Calculated properties

With BLYP, we obtain for the Au_Sc defect in CrB-type scandium monosilicide (1 in every 14 substituted) (remark: doubtful: it includes the strain energy of another functional's geometry) a ΔE_sub of 2.05 eV.

With r²SCAN, we obtain for Cu substituting for Zn (site 3 of 5) in Ca2Zn7In (space group C222) (1 in 21) a ΔE_sub of 0.33 eV.